1. C18H15ClN2O2S in P-1: r²SCAN+rVV10 shifted to the HSE06 gap long-wavelength refractive index 1.81, high-frequency dielectric constant 3.26, real part of the complex refractive index at 589 nm 1.87, long-wavelength Δn 0.335, birefringence at a wavelength of 589 nm 0.399, V-number 16